Calculated properties

Ta3Fe2OsSb3 (Imm2) by PBE -> calculated least direct gap 1.26 eV
Cu2FeCrO4 (P2/m) by r2SCAN+U -> density 5.56 g/cm³, energy above competing phases 7 meV/atom
RbPuO3 (I4/mcm) by r2SCAN -> net moment 0.00 μB per atom
ordered HoOBr0.6Cl0.4 (P4/n) by r2SCAN -> energy of formation -3.34 eV per atom